| Crystal | Space group | Theory | Average distance from the Si site to its 6 nearest neighbors [Å] |
|---|---|---|---|
| monoclinic Cu2NiSiO4 | P2/m | r2SCAN | 1.808 |
| monoclinic Mg2Si2GeO8 | C2 | r2SCAN | 1.792 |
| monoclinic Y2Co2RhSi | C2/m | PBEsol | 2.449 |